Calculated properties

crystal  case  theory  remark  thermochemical threshold Eth(0 K) [eV]
the gas-phase dissociative electron attachment e⁻ + IrH2Cl → IrHCl⁻ + H  -  B2GP-PLYP-D3(BJ)//ωB97X-D3(BJ)  not checked against measurements; includes a large, rough spin-orbit shift  0.38
the gas-phase dissociative ionization e⁻ + InH3(OMe2) → InH3 + Me2O⁺ + 2 e⁻  -  ωB97M-V//ωB97X-D3(BJ)  not checked against measurements  10.31
the gas-phase ion-pair formation e⁻ + RuCp(CO) → RuCp⁻ + CO⁺ + e⁻  -  B2GP-PLYP-D3(BJ)//ωB97X-D3(BJ)  not checked against measurements; a ground state's spin is unsure  16.11
gas-phase ion-pair formation e⁻ + AlMe3(OMe2) → AlMe3⁻ + Me2O⁺ + e⁻  -  r2SCAN-D4//ωB97X-D3(BJ)  not checked against measurements  10.24
electron-induced dipolar dissociation (DD) of an isolated PBr molecule into P⁺ and Br⁻  -  PBE0-D3(BJ)//ωB97X-D3(BJ)  not checked against measurements  10.16
reaction InHI2(g) + e⁻ → InI2⁺(g) + H⁻(g) + e⁻  -  B2GP-PLYP-D3(BJ)//ωB97X-D3(BJ)  not checked against measurements  9.37
reaction SiHFI(g) + e⁻ → SiFI⁺(g) + H⁻(g) + e⁻  -  PBE0-D3(BJ)//ωB97X-D3(BJ)  not checked against measurements  10.75
dissociative attachment of an electron to an isolated AlH(OH2) molecule to give atomic hydrogen and the rearranged anion Al(OH2)⁻  -  B2GP-PLYP-D3(BJ)//ωB97X-D3(BJ)  not checked against measurements; a structure keeps a stray imaginary mode  0.25
gas-phase dissociative electron attachment e⁻ + CH2=CMeCOOMe → CH3C(CH2)CO2⁻ + CH3  parent molecule: methyl methacrylate  ωB97M-V//ωB97X-D3(BJ)  not checked against measurements  0.35
the gas-phase dissociative electron attachment e⁻ + GeCl2(C2H4) → GeCl(C2H4)⁻ + Cl  -  ωB97M-V//ωB97X-D3(BJ)  not checked against measurements  1.75
e + Mo(CO)5(OH2) → CO + Mo(CO)4(OH2)+ + 2e (dissociative ionization, gas phase)  -  r2SCAN-D4//ωB97X-D3(BJ)  not checked against measurements  9.24
I atom elimination from CFClI upon gas-phase electron capture to leave the CFCl⁻ anion  -  ωB97M-V//ωB97X-D3(BJ)  not checked against measurements  0.11
dissociative electron capture by gaseous ZrCl(NH2)2 to form the ZrCl(NH2)⁻ anion and neutral NH2  -  PBE0-D3(BJ)//ωB97X-D3(BJ)  not checked against measurements  3.65
ionizing collision of an electron with a free FeF2 molecule producing FeF + F⁺ + 2e  -  r2SCAN-D4//ωB97X-D3(BJ)  not checked against measurements; a ground state's spin is unsure  23.27
gas-phase dissociative electron attachment e⁻ + SnMeF3 → SnMeF2 + F⁻  -  ωB97M-V//ωB97X-D3(BJ)  not checked against measurements  1.53
reaction VOBr3(g) + e⁻ → VOBr2⁺(g) + Br⁻(g) + e⁻  -  PBE0-D3(BJ)//ωB97X-D3(BJ)  not checked against measurements  9.00
ionizing collision of an electron with a free CoClBr2 molecule producing CoClBr + Br⁺ + 2e  -  B2GP-PLYP-D3(BJ)//ωB97X-D3(BJ)  not checked against measurements  12.90
the gas-phase ion-pair formation e⁻ + AgCl(NH3) → AgCl⁻ + NH3⁺ + e⁻  -  ωB97M-V//ωB97X-D3(BJ)  not checked against measurements  9.90
the gas-phase dissociative ionization e⁻ + SbOF2 → SbF2⁺ + O + 2 e⁻  -  ωB97M-V//ωB97X-D3(BJ)  not checked against measurements  11.81
electron-induced ion-pair dissociation of gaseous IrF(CO)2 into CO⁺ and IrF(CO)⁻  -  B2GP-PLYP-D3(BJ)//ωB97X-D3(BJ)  not checked against measurements  13.55
gas-phase dissociative ionization e⁻ + ZnMe(OMe) → ZnMe + OCH3⁺ (rearranged) + 2 e⁻  -  CCSD(T)//ωB97X-D3(BJ)  not checked against measurements  11.04
gas-phase electron-impact dissociative ionization e + MoF2(NH2) → MoF(NH2)⁺ + F + 2e  -  ωB97M-V//ωB97X-D3(BJ)  not checked against measurements  13.22
gas-phase dissociative ionization e⁻ + AlMe(iBu) → Al(iBu) + CH3⁺ + 2 e⁻  -  r2SCAN-D4//ωB97X-D3(BJ)  not checked against measurements  12.23
gas-phase dissociative ionization e⁻ + allyl → CH2=C=CH2 + H⁺ + 2 e⁻  parent molecule: allyl radical  PBE0-D3(BJ)//ωB97X-D3(BJ)  not checked against measurements  16.12